* H-terminated Ge(110) (one H per top Ge atom) with 2.2 H per nm² replaced by Cl, in-plane supercell area: 1.36 nm2: r2SCAN+rVV10 (remark: from a provisional projection) mean Cl-Ge ICOHP (added Cl bonded to 1 Ge) -5.83 eV, mean Cl-Ge bond order ICOBI (added Cl bonded to 1 Ge) 0.83
* previously adsorbate-free (110) face of rutile-structure GeO₂ loaded with 0.9 HCl per square nanometer, in-plane supercell area: 1.07 nm2: r2SCAN+rVV10 (remark: from a provisional projection; sensitive to the slab's thickness) mean Cl-Ge ICOHP (added Cl bonded to 1 Ge) -5.76 eV, mean Cl-Ge bond order ICOBI (added Cl bonded to 1 Ge) 0.71